First-principles data

amorphous InGaZnO4 of low density (4.75 g/cm³), In atom (with a share of the trapped electrons; neighbours O at 2.11, 2.13 and 2.21 Å; nearest metal Zn at 2.53 Å; 1.99 Å from the defect) at an O vacancy (charge 0; the missing O was bonded to 1 In and 2 Zn; nearest metals In at 2.0 Å, Zn at 2.2 Å, Zn at 2.6 Å, Ga at 3.1 Å and Ga at 3.3 Å) | LAK ΔSCF on r2SCAN geometries (remark: not checked against measurements; a learned potential made the glass; includes a lasting rearrangement of the glass) | core-level In 3d binding-energy shift (relative to its element's mean in the defect-free film): -0.33 eV
bixbyite indium sesquioxide (space group Ia-3, cubic), indium–oxygen divacancy (VIn–VO), charge -1, on the In site with 6 O at 2.13 to 2.23 Å, atom: In with 6 O at 2.07 to 2.28 Å, 3.3 Å from the defect | r2SCAN ΔSCF (remark: such values missed their lab check, which had only other elements) | core-level In 3d binding-energy shift (relative to the same site in the perfect crystal): -0.81 eV | core-level In 3d binding-energy shift (relative to the mean over In's sites in the perfect crystal): -0.85 eV | initial-state part of the In 3d shift (relative to the same site in the perfect crystal): -0.82 eV | final-state (screening) part of the In 3d shift (relative to the same site in the perfect crystal): 0.01 eV
amorphous In-Ga-Zn-O (In:Ga:Zn = 4:2:3), In atom (neighbours O at 2.11, 2.14, 2.21, 2.23, 2.24 and 2.26 Å; nearest metal Zn at 2.93 Å), no defects, quench #2 | HSE06 ΔSCF on r2SCAN geometries (remark: not checked against measurements; a learned potential made the glass) | core-level In 3d binding-energy shift (relative to its element's mean in the defect-free film): -0.21 eV
amorphous In-Zn oxide (In:Zn = 1:1), In atom (with a share of the trapped electrons; neighbours O at 2.10, 2.13, 2.19 and 2.21 Å; nearest metal Zn at 2.91 Å; 2.13 Å from the defect) at an O vacancy holding one H (charge -1; as H on metal; the missing O was bonded to 4 In; nearest metals In at 1.9 Å, In at 2.1 Å, In at 2.3 Å, In at 2.6 Å and Zn at 3.1 Å) | HSE06 ΔSCF on r2SCAN geometries (remark: not checked against measurements; a learned potential made the glass; it may ionize in a larger cell; metals trap two of the electrons, and in HSE06 such forms are almost never as stable as charge +1; without the cell's charged background, about 0.2 eV higher per unit of positive charge) | core-level In 3d binding-energy shift (relative to its element's mean in the defect-free film): -0.14 eV